Simulation summary

Q: What does ωB97M-V//ωB97X-D3(BJ) give for the gas-phase dissociative ionization e⁻ + NOI → NO⁺ + I + 2 e⁻ (remark: not checked against measurements)?
A: The thermochemical threshold at 0 K is 9.77 eV.

Task: estimate the B2GP-PLYP-D3(BJ)//ωB97X-D3(BJ) result for the AsBr2 + O⁺ + 2e⁻ channel in the electron ionization of gas-phase AsOBr2 (remark: not checked against measurements).
Answer: thermochemical threshold at 0 K 16.87 eV

Q: What does CCSD(T)//ωB97X-D3(BJ) give for Cl⁻ production by DEA to gas-phase TiCl2I with TiClI as the neutral fragment (remark: not checked against measurements)?
A: The thermochemical threshold at 0 K is 0.98 eV.

Q: What does ωB97M-V//ωB97X-D3(BJ) give for Br-atom loss on electron ionization of gaseous CFBr2 (products: CFBr⁺ + Br + 2 e⁻) (remark: not checked against measurements)?
A: The thermochemical threshold at 0 K is 11.64 eV.

Q: What does ωB97M-V//ωB97X-D3(BJ) give for the SbH(SH) + H⁺ + 2e⁻ channel in the electron ionization of gas-phase SbH2(SH) (remark: not checked against measurements)?
A: The thermochemical threshold at 0 K is 16.10 eV.

Q: What does B2GP-PLYP-D3(BJ)//ωB97X-D3(BJ) give for the HfCl3⁺ + OH + 2e⁻ channel in electron ionization of gas-phase HfCl3(OH) (remark: not checked against measurements)?
A: The thermochemical threshold at 0 K is 13.56 eV.

Task: estimate the CCSD(T)//ωB97X-D3(BJ) result for H⁻ production by DEA to gas-phase PHBr2 with PBr2 as the neutral fragment (remark: not checked against measurements).
Answer: thermochemical threshold at 0 K 2.34 eV

Task: estimate the PBE0-D3(BJ)//ωB97X-D3(BJ) result for the gas-phase electron-impact dissociative ionization SeH(NCO) + e⁻ → NCO⁺ + SeH + 2e⁻ (remark: not checked against measurements).
Answer: thermochemical threshold at 0 K 14.24 eV

Q: What does r2SCAN-D4//ωB97X-D3(BJ) give for the TiHF2 + F⁺ + 2e⁻ channel in the electron ionization of gas-phase TiHF3 (remark: not checked against measurements)?
A: The thermochemical threshold at 0 K is 23.74 eV.

Q: What does PBE0-D3(BJ)//ωB97X-D3(BJ) give for the gas-phase DEA reaction SiH2F + e⁻ → SiH2⁻ + F (remark: not checked against measurements)?
A: The thermochemical threshold at 0 K is 4.18 eV.

Task: estimate the r2SCAN-D4//ωB97X-D3(BJ) result for the gas-phase dissociative electron attachment e⁻ + GeH3(SiH3) → GeH2(SiH3)⁻ + H (remark: not checked against measurements).
Answer: thermochemical threshold at 0 K 1.40 eV

Task: estimate the ωB97M-V//ωB97X-D3(BJ) result for the gas-phase dissociative electron attachment e⁻ + nHexNH2 → CH3CH2CH2CH2CH2CH2NH + H⁻ (parent molecule: hexylamine) (remark: not checked against measurements).
Answer: thermochemical threshold at 0 K 3.44 eV